Computed values

compound & symmetry & case & method & remark & result & measured \\
\hline
triclinic C$_{18}$H$_{14}$O$_2$Se$_2$ & P-1, No. 2 & (010) biaxial strain, ε = -1.5% & r²SCAN+rVV10+SOC & - & computed E$_g$ 0.62 eV & - \\
trigonal Li$_2$TeF$_6$ & P-31c, No. 163 & - & r2SCAN & - & CBM effective mass 1.67 m_0 & - \\
orthorhombic Fe$_4$S$_5$ & Cmcm, No. 63 & - & PBEsol & - & density 5.468 g cm⁻³; average nearest-neighbor distance 2.231 Å; lattice parameter along the a axis 3.011 Å; b-axis length 10.97 Å; length of lattice vector c 14.11 Å; average distance from the S site to its first coordination shell 2.280 Å & - \\
CuHg2GaS4 & I-42m & - & BLYP & - & volume 24.5 Å^3/atom & - \\
tetragonal HgCoC$_4$N$_4$Se$_4$ & I-4, No. 82 & (001) biaxial strain, ε = -0.8% & HSE06 & - & CBM effective mass 3.96 m_0 & - \\
monoclinic CuNbS$_3$ & P2$_1$/m, No. 11 & - & HSE06+D3(BJ) & doubtful: it includes the strain energy of another functional's geometry & formation enthalpy -0.84 eV per atom & - \\
monoclinic Zr$_5$PbSe$_8$ & C2/m, No. 12 & - & r²SCAN+rVV10 & - & density 6.511 g cm⁻³; average nearest-neighbor distance 2.721 Å; lattice parameter along the a axis 27.98 Å; b-axis length 3.668 Å; length of lattice vector c 6.458 Å; lattice angle β of the conventional cell 94.84 deg & - \\
orthorhombic gallium niobate & Pnc2, No. 30 & - & HSE06 & - & computed minimum vertical band gap 4.795 eV & - \\
cubic Fe$_6$PtPd & Fm-3m, No. 225 & - & PBEsol & - & volume 12.4 Å^3/atom & - \\
hexagonal Pb$_3$S$_2$Se & P6$_3$/mmc, No. 194 & - & PET-OMat-S (machine-learned potential) & - & volume 34.3 Å^3/atom & - \\
Ru7Ga3 & C2/m & on the lattice of Fe7Ga3 & r²SCAN+rVV10 & - & N(E) within ~0.2 eV of E$_F$ 0.975 states/eV per atom & - \\
monoclinic ordered Mg$_{0.5}$Zn$_{0.5}$S$_{0.5}$Se$_{0.5}$ & Pm, No. 6 & (001) biaxial strain, ε = -1.6% & LDA & - & strain energy per atom 4.105 meV/atom; average in-plane normal stress (+ tensile, − compressive) -1.848 GPa & - \\
monoclinic PdTeI$_2$ & P2$_1$/m, No. 11 & - & rev-vdW-DF2 & doubtful: this method may have relaxed the cell to another structure than the given one & computed E$_g$ 0.00 eV & - \\
tetragonal SrMgZnSi$_2$ & I-4, No. 82 & - & PET-OMat-S (machine-learned potential) & - & modulus of rigidity (Hill average) 36.56 GPa; Hill-averaged Young's modulus 89.18 GPa; Γ-point frequency of the computational cell's topmost phonon branch 379.7 cm⁻¹; energy relative to the ordered I-4m2 structure -4.032 meV/atom; Hill-averaged Poisson ratio 0.220; longitudinal wave velocity of the polycrystalline aggregate 5.258 km/s & - \\
hexagonal InCuSc$_2$O$_4$ & P-6m2, No. 187 & - & PBEsol & - & stiffness matrix element C44 25.87 GPa; Hill-averaged Poisson ratio 0.328; longitudinal wave velocity of the polycrystalline aggregate 6.287 km/s; transverse elastic wave velocity in the polycrystal 3.183 km/s; Debye temperature from elastic constants 446.9 K & - \\
WO3 & P-421m & +4.5% shear strain between [110] and [001] & mBJ & - & CBM effective mass 0.48 m_0 & unstrained WO3 (P21/c): electron mass 0.9 m_e (298 K, approximate value) \\
orthorhombic AgCNO & Pnnm, No. 58 & - & r2SCAN & - & formation enthalpy -0.21 eV per atom & - \\
HfZr2S6 & P-31m & - & r²SCAN+D3(BJ) & - & stiffness matrix element C33 38.62 GPa; stiffness matrix element C44 10.27 GPa; Hill-averaged Poisson ratio 0.221 & - \\
triclinic ScICl & P1, No. 1 & - & rev-vdW-DF2 & - & volume 28.5 Å^3/atom & - \\
trigonal CsLaPbF$_6$ & P31c, No. 159 & P3 ordered phase, 100% dissimilar pairs & PBEsol & - & formation enthalpy -3.23 eV per atom & - \\
TaTiRh2 & P4/mmm & - & LDA & - & formation enthalpy -0.52 eV per atom & - \\
rhombohedral NaZn$_4$As$_3$ & R-3m, No. 166 & - & LAK & - & computed minimum vertical band gap 0.717 eV & - \\
scheelite-type NaO$_4$I & - & ε$_{biax}$ = +1% in the (001) plane, all other strains zero & LDA & - & computed minimum vertical band gap 1.262 eV & - \\
Mg2In2O3Te2 & P-3m1 & - & BEEF-vdW & doubtful & N(E) within ~0.2 eV of E$_F$ 0.354 states/eV per atom & - \\